First-principles data

- ZrTeS2 (Pm): LAK (remark: doubtful: it includes the strain energy of another functional's geometry) mixing enthalpy with respect to P21/m ZrS₃ and P21/m ZrTe₃ 105.7 meV per atom
- ZrTe₂S (P2₁/m, #11): HSE06+D3(BJ) (remark: doubtful: it includes the strain energy of another functional's geometry) mixing enthalpy with respect to P21/m ZrS₃ and P21/m ZrTe₃ 32.75 meV per atom